[AM05] Pb2SiGeO6 (space group Fm-3m) (remark: doubtful): direction-averaged optical dielectric constant = 6.303, directionally averaged long-wavelength refractive index = 2.511
[LDA] monoclinic Cu2SiS3, bismuth-for-silicon substitution, 1/6 substitution (remark: doubtful: it includes the strain energy of another functional's geometry): energy of substitution = 2.09 eV
[AM05] PdAuCuSn2 (space group P3m1), (11-20) face, 6.6 Å thick layer: electron work function = 4.28 eV
[HSE06] MgTaGe (space group P4/nmm): average DOS within approximately ±0.2 eV of the Fermi level = 0.305 states/eV per atom